{"formula": "In3Se", "sg": "R-3m", "xc": "MS1", "remark": "doubtful: it includes the strain energy of another functional's geometry", "structural energy difference relative to the Imm2 form [meV/atom]": -28.01}
{"formula": "TiPtO₄", "sg": "No. 10", "xc": "HSE06+D3(BJ)", "remark": "doubtful: it includes the strain energy of another functional's geometry", "structural energy difference relative to the Imm2 form [meV/atom]": -7.36}